| compound | symmetry | theory | remark | maximum zone-center phonon frequency (no LO-TO splitting) [cm⁻¹] |
|---|---|---|---|---|
| TiFe2Rh | F-43m | PET-OMat-S (machine-learned potential) | without LO-TO splitting | 242 |
| PdSrF6 | R-3m | DFT (PBEsol) | without LO-TO splitting | 578 |
| ZnCu2AuY4 | R-3m | DFT (PBEsol) | without LO-TO splitting | 164 |
| AlGa2Au3 | Pmmn | MACE-MPA-0 (machine-learned potential) | without LO-TO splitting | 283 |
| FePt5 | P-62m | DFT (PBEsol) | without LO-TO splitting | 197 |
| Al2Ir2La | P4/nmm | PET-OMat-S (machine-learned potential) | without LO-TO splitting | 365 |
| Cu2GeSSe2 | Cmc21 | DFT (PBEsol) | without LO-TO splitting | 320 |
| MnTlCs2Cl6 | Fm-3m | DFT (PBEsol) | without LO-TO splitting | 252 |
| HfGeO4 | P21212 | MACE-MPA-0 (machine-learned potential) | without LO-TO splitting | 739 |
| Sr2Pt3Zn6 | P-62m | DFT (PBEsol) | without LO-TO splitting | 217 |
| NbHf3C2Si2 | P3m1 | PET-OMat-S (machine-learned potential) | without LO-TO splitting | 601 |
| BiAgMg | F-43m | DFT (PBEsol) | without LO-TO splitting | 163 |